{"compound": "8-formula-unit perovskite CaTiO3 supercell with 4 K for Ca and 4 Ta for Ti", "system": "single SQS, relaxed to zero stress", "method": "HSE06 on r2SCAN+rVV10 geometries", "remark": "not checked against measurements; the perovskite cell's tilts and polarity may come from its cation order", "total energy relative to the perovskite end members (0.5 CaTiO3 + 0.5 KTaO3) [meV per formula unit]": 164.5}